Computed values

We ran DFT (PBEsol) on AuK₄I₂Cl in P2/m, No. 10 and found that its elastic Debye temperature is 136.5 K.
When L12-ordered CuAu₃ (+3.6% shear strain between [110] and [001]) is calculated with r2SCAN meta-GGA (remark: without LO-TO splitting), the highest zone-center phonon is 164 cm-1.
We ran SOGGA on ZnAgAu₂ in P4/mmm, No. 123 (at 6 GPa) and found that its lowest optical phonon at the zone centre (negative if imaginary) is 72.80 cm⁻¹.
We ran DFT (PBEsol) on Ni₃Ru in I4/mmm, No. 139 and found that its elastic constant C13 is 210.6 GPa, its elastic constant C33 is 371.6 GPa, its elastic constant C44 is 167.5 GPa, its Poisson's ratio (Hill average) is 0.306, its longitudinal speed of sound in a polycrystal is 6.378 km/s and its transverse speed of sound in a polycrystal is 3.371 km/s.
When rock-salt indium(II) telluride is calculated with BEEF-vdW, the density of states within about 0.2 eV of the Fermi level is 0.561 states/eV per atom and the mean Fermi velocity is 8.308 10⁵ m/s.
We ran PET-OMat-S (machine-learned potential) on Al₂ZnNiCa in I4mm, No. 107 and found that its shear modulus (Hill average) is 29.65 GPa, its Young's modulus (Hill average) is 77.96 GPa, its elastic constant C11 is 96.94 GPa, its elastic constant C12 is 52.73 GPa, its elastic constant C13 is 57.57 GPa and its elastic constant C33 is 102.7 GPa.
When CdNa₂KH₅ in Immm, No. 71 is calculated with PET-OMat-S (machine-learned potential), the lowest optical phonon at the zone centre (negative if imaginary) is 70.19 cm⁻¹.
When TlScLi₂S₂Se₂ in P1, No. 1 (-1.5% uniaxial strain along [010]) is calculated with HSE06 hybrid DFT, the calculated smallest direct gap is 2.854 eV, the energy relative to the unstrained cell is 0.354 meV/atom and the uniaxial stress, positive in tension is -0.292 GPa.
When TiZnCu₂S₄ in I4̄2m, No. 121 is calculated with N12, the hole mass (harmonic mean over directions) is 2.132 m_e, the shear modulus (Hill average) is 23.94 GPa, the Young's modulus (Hill average) is 65.56 GPa, the elastic constant C11 is 107.1 GPa and the elastic constant C12 is 76.62 GPa.
When PbSr₄Te₅ in I4/mmm, No. 139 is calculated with r²SCAN+SOC, the formation energy is -1.70 eV/atom.
When Ta3V2CN4 in P-6m2 is calculated with r²SCAN-L, the formation energy is -1.06 eV/atom.
When NiPtGeSi in Pmm2, No. 25 (at 5 GPa) is calculated with HSE06 hybrid DFT, the density of states within about 0.2 eV of the Fermi level is 0.169 states/eV per atom and the mean Fermi velocity is 8.019 10⁵ m/s.
We ran HSE12s on In₂AgLiSe₄ in I4̄, No. 82 and found that its volume is 27.3 Å³/atom.
We ran DFT (PBEsol) on RhIrMo₂ in Cmmm, No. 65 and found that its volume is 14.4 Å³/atom.
We ran G0W0+BSE on ordered Sn₀.₅Ge₀.₅O₂ in I4̄m2, No. 119 (-2.4% biaxial strain in the (001) plane) and found that its refractive index at 589 nm with excitons is 1.919.
When Al₆GaSb₇ in R3m, No. 160 is calculated with vdW-DF3-opt2, the volume is 29.6 Å³/atom.